r2SCAN+rVV10 run on trigonal Ti₅V₃Al₂N₆ [#156] (remark: doubtful: the cells may be in different spin or electronic states, so their differences needn't come from the stated change) finished: electronic density of states near the Fermi level (within about 0.4 eV) = 0.517 states/eV per atom
HISS run on tetragonal Fe₄Rh₅Cu(101) surface [#123], slab thickness = 11.7 Å finished: work function Φ = 3.8 eV
optB86b-vdW run on B2 NiAl [Pm-3m], In substituting for Ni, 1 in 16 (remark: doubtful: it includes the strain energy of another functional's geometry) finished: substitutional energy = 3.1 eV
HSE06 run on Pb2MgGeSe2S2 [C2] finished: density = 6.300 g cm⁻³, nearest-neighbor distance averaged over all atoms = 2.712 Å, cell parameter a = 7.967 Å, cell parameter along the b axis = 16.64 Å, c = 7.054 Å, cell angle beta (conventional cell) = 124.2 degrees
v2-sregTM run on tetragonal AuCu₂(001) surface [#141], slab thickness = 11.5 Å finished: theoretical band gap E_g = 0.0 eV
HSE06 run on NbSi2C3 [Cm], B substituting for C (next to 2 Nb and 2 Si), 1 in 15 finished: substitutional energy = 0.3 eV
DD-RSH-CAM run on orthorhombic Mg₂TiSiN₄ [#31], oxygen-for-nitrogen substitution (site 1 of 3), site fraction 1/16 (remark: doubtful) finished: theoretical max. energy gap near E_F = 3.324 eV
PBEsol run on orthorhombic GaAlSb₂ [#29] finished: cell volume per atom = 26 Å³/atom